Calculated properties

At the scalar-relativistic r²SCAN level, a neutral V atom interacting with a neutral Bi atom in vacuum (lowest-lying electronic state obtained) shows a highest occupied orbital energy (0.3 Å apart) of -2.45 eV, a highest occupied orbital energy (0.35 Å apart) of -3.16 eV, a highest occupied orbital energy (0.4 Å apart) of -4.24 eV, a highest occupied orbital energy (0.45 Å apart) of -4.50 eV, a highest occupied orbital energy (0.5 Å apart) of -4.49 eV and a highest occupied orbital energy (0.6 Å apart) of -4.80 eV.

According to RPBE, the exchange of a host Si atom with a neighboring Si vacancy in W5Si3 (I4/mcm) (Si(4a) → Si(8h) jump, distance 3.79 Å, fractional displacement (0.33, -0.17, -0.25)) (remark: not checked against measurements) has an energy barrier of 4.54 eV and an energy barrier of the reverse jump of 5.29 eV.

At the DFT (r2SCAN) level, an In atom (neighbours O at 2.10, 2.14, 2.15 and 2.24 Å; nearest metal Zn at 3.09 Å; 2.32 Å from the defect) with the most spin in its sphere at an O vacancy (charge +1; the missing O was bonded to 1 In, 1 Ga and 1 Zn; nearest metals In at 2.3 Å, Zn at 2.6 Å, Zn at 2.8 Å, Ga at 2.9 Å and In at 3.1 Å) in amorphous InGaZnO4 of low density (5.24 g/cm³) (remark: a learned potential made the glass; it may ionize in a larger cell; this form is never the stable one in HSE06) shows a net s spin on the atom (in its PAW sphere) of 0.166 electrons, a net p spin on the atom (in its PAW sphere) of 0.066 electrons and a net d spin on the atom (in its PAW sphere) of 0.001 electrons.

According to CCSD(T)//PBE0-D3(BJ), the gas-phase reaction B(iBu)3 → B(iBu)2 + iBu (remark: not checked against measurements) has a bond dissociation enthalpy at 298 K of 415.6 kJ/mol.

According to RPBE on rescaled rev-vdW-DF2 geometries, Sb substituting for one Al atom at a depth of 4.0 Å in Al-terminated Al3Ta(110) (remark: the same calculation in rev-vdW-DF2 missed its lab check on pure metals) has a substitution energy (Sb taken from gaseous SbH3 minus 3/2 H2, Al returned to solid Al) of 0.94 eV.

According to r²SCAN+rVV10//rev-vdW-DF2, the dissociation of SiH3N(C(CH3)(NCH3))(CH3)* into SiH2N(C(CH3)(NCH3))(CH3)* and H* on Ru(10-15) (remark: not checked against measurements) has a reaction energy (each species adsorbed separately) of -0.30 eV.

According to TASK on r²SCAN geometries, monoclinic β-Ga2O3 (C2/m) with 8.33% of the Ga atoms replaced by Nb (3.2×10²¹ cm⁻³) (ordered array of neutral impurities, 6 nearest-neighbor O, pure host's r2SCAN lattice, local symmetry Cs, spin-orbit coupling neglected) (remark: not checked against measurements; dopant states pin the Fermi level, so the carrier count is an estimate) has a mean energy of the lowest majority-spin Nb d level in the conduction band (above the valence band edge) of 4.52 eV, a bottom of the lowest majority-spin Nb d level in the conduction band (above the valence band edge) of 4.42 eV, a top of the lowest majority-spin Nb d level in the conduction band (above the valence band edge) of 4.58 eV, a filling of the lowest majority-spin Nb d level in the conduction band of 95 % and a share on Nb of the lowest majority-spin Nb d level in the conduction band of 80 %.

According to binary-encounter-Bethe (BEB) theory on Hartree-Fock orbitals with an ωB97M-V threshold, gaseous c-C4F8O (name: octafluorotetrahydrofuran) (remark: not checked against measurements; its ionization threshold is unsure) has an electron energy at the peak of the ionization cross section of 127 eV.

According to transition-state theory on r²SCAN+rVV10, the reaction Si3H8(g) + H* → SiH3* + Si2H6(g) (exchange with a surface group; the molecule's Si atom gives one of its own H atoms to the leaving group, and takes the surface's) at a surface Si atom on H-covered Si(001)-2×1, strained by +3.0% in its plane (2.51 nm² cell) (remark: not checked against measurements) has a log10 of the rate constant of crossing the barrier in s⁻¹ (from the adsorbed state, 800 °C) of 3.9 and a log10 of the rate constant of crossing the barrier in s⁻¹ (from the adsorbed state, 1000 °C) of 5.3.

According to detailed balance with unit sticking on optB88-vdW//rev-vdW-DF2, SiBr2I2 adsorbed on Si-terminated tetragonal WSi2(112) (remark: the same calculation in rev-vdW-DF2 missed its lab check on binding energies; an adsorbate has partly split; a pose with a barely broken bond is lower; some starts fell apart, so it may be short-lived) has a log10 of the desorption rate constant in s⁻¹ (200 °C) of 2.9, a log10 of the desorption rate constant in s⁻¹ (300 °C) of 5.2 and a log10 of the desorption rate constant in s⁻¹ (400 °C) of 6.8.

At the DFT (r2SCAN) level, an O atom (neighbours Ga at 1.83 Å (which has 4 O), Zn at 1.88 Å (3 O), Zn at 2.02 Å (4 O); 2.81 Å from the defect) at an O vacancy (charge +1; the missing O was bonded to 2 Ga and 1 Zn; nearest metals Zn at 1.5 Å, Ga at 1.8 Å, Ga at 3.0 Å, Ga at 3.1 Å and Ga at 3.3 Å) in amorphous Ga-Zn oxide (Ga:Zn = 1:1) (remark: a learned potential made the glass; this form is never the stable one in HSE06) shows a net s spin on the atom (in its PAW sphere) of 0.010 electrons and a net p spin on the atom (in its PAW sphere) of 0.095 electrons.

At the detailed balance with unit sticking on r²SCAN+rVV10//rev-vdW-DF2 level, CH3N(CH3)CH2CH2NCH2 on the mixed nickel/silicon-terminated NiSi (111) surface (remark: the same calculation in rev-vdW-DF2 missed its lab check on binding energies) shows a log10 of the desorption rate constant in s⁻¹ (200 °C) of -12.9, a log10 of the desorption rate constant in s⁻¹ (300 °C) of -7.1 and a log10 of the desorption rate constant in s⁻¹ (400 °C) of -3.0.

At the DFT (r2SCAN) level, an O atom (bonded to 1 In and 3 Zn; 2.33 Å from the defect) at interstitial H (charge -1; as H on metal; nearest metals Zn at 1.6 Å, Zn at 1.7 Å, Zn at 2.7 Å, Zn at 2.8 Å and In at 2.8 Å) in a-In-Zn-O (cation ratio In:Zn = 1:5) (remark: not checked against measurements; a learned potential made the glass; usually not the lowest form at this charge; without the cell's charged background, about 0.2 eV higher per unit of positive charge; with the core hole its sign may differ) shows an initial-state O 1s binding-energy shift (relative to its element's mean in the defect-free film) of 0.01 eV and an initial-state O 1s binding-energy shift (relative to the same atom without the defect) of -0.57 eV.

According to RPBE//r²SCAN+rVV10, the reaction InBr3* → In vacancy + InBr3(g) at a top In atom (originally bonded to 3 O and 3 F) on fluorinated (111) surface of cubic bixbyite In2O3, 3.4 F atoms/nm² (cell area 1.78 nm²) (remark: not checked against measurements; a state may be metastable) has a desorption energy of the etch product of 2.21 eV.

At the CCSD(T)//ωB97X-D3(BJ) level, the gas-phase dissociative ionization e⁻ + Ge(CF3) → Ge + CF3⁺ + 2 e⁻ (remark: not checked against measurements; an atom's spin-orbit lowering may be too small) shows a thermochemical threshold energy at 0 K of 11.59 eV.

At the r²SCAN+rVV10 level, a surface O atom (bonded to H and 2 Sn; donating an H bond to O; 0.7 Å below the surface's top heavy atom; one of 6 alike) of hydroxylated rutile SnO2(110), with 4.7 terminal OH and 4.7 bridging OH per nm² shows a bond length O-H of 1.00 Å, a shortest bond length O-Sn of 2.10 Å, a longest bond length O-Sn of 2.11 Å and a hydrogen-bond length from H to its acceptor (donated to O) of 1.73 Å.

According to B2GP-PLYP-D3(BJ)//ωB97X-D3(BJ), the gas-phase dissociation ReOF → ReO + F (remark: not checked against measurements; a ground state's spin is unsure; lacks the spin-orbit correction) has a bond dissociation energy at 0 K of 5.90 eV.

According to HSE06 + Boltzmann transport with a constant mean free path, CaPdPb (P-62m) (r²SCAN geometry) (remark: not checked against measurements) has a transverse orbital magnetoresistance Δρ/ρ (averaged over three axes, with field times mean free path at 100 T nm) of 1.7 %, a transverse orbital magnetoresistance Δρ/ρ (averaged over three axes, with field times mean free path at 1000 T nm) of 32 %, a longitudinal orbital magnetoresistance Δρ/ρ (averaged over three axes, with field times mean free path at 100 T nm) of 0.78 % and a longitudinal orbital magnetoresistance Δρ/ρ (averaged over three axes, with field times mean free path at 1000 T nm) of 11 %.

At the PBEsol (partly with r²SCAN force constants) + T-matrix and Boltzmann transport level, a P-for-Si substitution (P_Si) in β-Si3N4 (P63/m) (charge state +1, free-carrier scattering neglected, defect concentration 1 × 10²⁰ cm⁻³, T = 300 K, RTA) (remark: the same calculation in r2SCAN missed its lab check on dopants that give free carriers; the defect's scattering is probably a little low; this method makes the pure crystal's conductivity far too high) shows a phonon frequency (below which 50% of the heat is carried) of 4.7 THz and a phonon mean free path (below which 50% of the heat is carried) of 220 nm.

According to ωB97X-D3(BJ), the TS of the ligand exchange MoO2Br2(g) + BCl3(g) → MoO2BrCl(g) + BBrCl2(g) (reaction step 2 of 2 on the singlet potential energy surface) has a magnitude of the imaginary frequency of 116 cm-1 and a total Hirshfeld charge on the first reactant's atoms of 0.12 e.

According to PBEsol on r²SCAN geometries, an extra Mg atom in hydrogenated amorphous silicon nitride (SiN:H) with 20% H (mean over cells' lowest sites) (remark: not checked against measurements; the glass is a bond-switching model; the guest binds to a flaw of the glass in some cells; a charge between them is left out, as it didn't stay on the guest) has a transition level above valence band (+2/0) of 1.42 eV.

At the r²SCAN+rVV10 level, the reaction MoO2Cl2 → MoO2Cl* + Cl* at a full inhibitor layer of acetylacetone (enol) (bound by Hacac → C5H7O2* + ½ H2; 2.4 per nm²) on bare Pt(111) slab (supercell area of 1.67 nm²) (remark: an unconfirmed saddle; the inhibitors move aside, over an unknown barrier) shows a reacting Mo-Cl distance at the transition state of 3.21 Å, a reacting Mo-Pt distance at the transition state of 2.48 Å and a reacting Cl-Pt distance at the transition state of 2.34 Å.

At the LAK on r²SCAN geometries level, a Zn atom (neighbours O at 1.98, 2.00, 2.01 and 2.18 Å; nearest metal Zn at 2.71 Å; 3.96 Å from the defect) at interstitial H (charge 0; as H on metal; nearest metals Zn at 1.7 Å, Zn at 1.7 Å, Ga at 2.9 Å, Zn at 3.0 Å and Zn at 3.1 Å) in a-Ga-Zn-O (cation ratio Ga:Zn = 1:5) (remark: a learned potential made the glass; the structure isn't a minimum in HSE06; this form is never the stable one in HSE06) shows a net s spin on the atom (in its PAW sphere) of -0.002 electrons, a net p spin on the atom (in its PAW sphere) of 0.000 electrons and a net d spin on the atom (in its PAW sphere) of 0.004 electrons.

According to unimolecular rate theory on CCSD(T)//PBE0-D3(BJ), gaseous O3 (10 Pa diluted in 100 Pa N2) (remark: the same calculation in ωB97M-V missed its lab check on main-group rates; the program warned about an electronic state) has a log10 of an upper bound on the total one-step unimolecular decomposition rate in s⁻¹ (100 °C) of -4.9, a log10 of an upper bound on the total one-step unimolecular decomposition rate in s⁻¹ (200 °C) of -2.1, a log10 of an upper bound on the total one-step unimolecular decomposition rate in s⁻¹ (300 °C) of -0.3, a log10 of an upper bound on the total one-step unimolecular decomposition rate in s⁻¹ (400 °C) of 0.9 and a temperature at which an upper bound on the total one-step unimolecular decomposition rate reaches 0.01 s⁻¹ of 205 °C.